DFT results

Crystal; Space group; System; Method; Remark; Result
β-Y2Si2O7; C2/m, monoclinic; -; DFT (LDA); doubtful: it includes the strain energy of another functional's geometry; formation energy per atom -3.6 eV/atom
ZrVP; Pnma, orthorhombic; (001) facet, 3.9 Å thick film; DFT (LDA); -; E_vac − EF 3.6 eV
TiPtSTe3; Pm, monoclinic; atomically thin sheet, number of layers: 1; DFT (LDA); doubtful: it includes the strain energy of another functional's geometry; formation energy per atom -0.6 eV/atom
NbW2; Fmmm, orthorhombic; (100) facet, 8.0 Å thick film; SevenNet-0 (machine-learned potential); -; γ_surf 3.6 J/m2